DFT results

Fe3Pt2(0 0 1) slab (space group I4/mmm), thickness t = 9.2 Å by DFT-PBEsol → magnetic moment 1.91 μB/atom
V2TaMoS8 (space group Imm2) by optPBE-vdW → magnetic moment 0.15 μB/atom
ZrTiCu, thin film exposing the (110) face, roughly 9 Å in thickness, outermost Cu sites occupied by Au by DFT-HSE06 → magnetic moment 0.40 μB/atom
SrCuCo2F8(0 1 0) slab (space group Cmmm), thickness t = 3.6 Å by DFT-r2SCAN (remark: doubtful) → magnetic moment 0.58 μB/atom
TiAu3Zn3 (space group R-3) by DFT (LDA) → magnetic moment 0.00 μB/atom
Fe4Pt3Ni(1 1 0) slab (space group P4/mmm), thickness t = 7.5 Å by SOGGA → magnetic moment 1.69 μB/atom
cerium diphosphide (space group P21/c) by BEEF-vdW → magnetic moment 0.22 μB/atom
MnFe2Ni3 (space group C2/m), (100) surface, 14.9 Å film by DFT (LDA) → magnetic moment 1.73 μB/atom
Co4Pt3(1 0 1) slab (space group I4/mmm), thickness t = 7.9 Å by r²SCAN+rVV10 → magnetic moment 1.28 μB/atom
Fe2Co, thin film exposing the (001) face, ~12 Å slab cut parallel to the {110} planes of the cubic parent structure by vdW-DF-C09 → magnetic moment 2.30 μB/atom
Rh2O3(II)-type iron(III) oxide(1 0 0) slab (space group Pbcn), thickness t = 10.3 Å by DFT-HSE06 → magnetic moment 2.00 μB/atom
Li3MnPt4Sn4 (space group P-43m) by r²SCAN+rVV10 (remark: not the ground state) → magnetic moment 0.33 μB/atom
VInGa3 (space group R-3m) by DFT-r2SCAN → magnetic moment 0.17 μB/atom
CsNiI3 (space group P63/mmc), (10-10) surface, 20.5 Å film by DFT-r2SCAN (remark: not the ground state) → magnetic moment 0.40 μB/atom
Ni3AgCu4 (space group Pmm2) by HSE03 → magnetic moment 0.35 μB/atom
EuFe2Si2 (space group I4/mmm), (101) surface, 3.6 Å film by DFT-HSE06 → magnetic moment 2.20 μB/atom
Fe2IrRh6(0 0 1) slab (space group C2/m), thickness t = 6.4 Å by DFT-r2SCAN (remark: doubtful) → magnetic moment 1.12 μB/atom
TiAg2Al (space group P4/mmm), (110) surface, 6.3 Å film by r²SCAN+rVV10 → magnetic moment 0.38 μB/atom
Cs2MoOCl5 (space group I4mm), (100) surface, 7.2 Å film by DFT-PBEsol → magnetic moment 0.11 μB/atom
potassium chromium disulfide (space group P-3m1) by SCAN → magnetic moment 0.75 μB/atom
CoPt2Pd(11-20) slab (space group R-3m), thickness t = 5.4 Å by WC → magnetic moment 0.76 μB/atom
MoCr8, thin film exposing the (101) face, slab thickness ca. 8 Å, Miller indices {310} in the underlying cubic lattice, Fe substitution at the outermost Cr positions by DFT-r2SCAN (remark: doubtful) → magnetic moment 0.63 μB/atom
TiTa2Te4(1 1 0) slab (space group C2/m), thickness t = 3.5 Å by DFT-PBEsol → magnetic moment 0.25 μB/atom
Ba2RhNi (space group R3m) by DFT-PBEsol → magnetic moment 0.12 μB/atom